DFT results

Be2HgKF8 (space group C2/m); r²SCAN; nearest neighbours (Be–F): 1.48 Å; nearest neighbours (Hg–F): 2.07 Å; nearest neighbours (K–F): 2.69 Å
In3Y9O2 (space group P-3m1); r²SCAN; nearest neighbours (Y–O): 2.37 Å; nearest neighbours (Y–In): 3.41 Å
SnPd3Y4 (space group Pmm2); r²SCAN; nearest neighbours (Y–Pd): 2.85 Å; nearest neighbours (Pd–Sn): 2.89 Å
Sn4HgBr8 (space group C2/m); r²SCAN+rVV10; nearest neighbours (Sn–Br): 2.74 Å; nearest neighbours (Hg–Br): 3.97 Å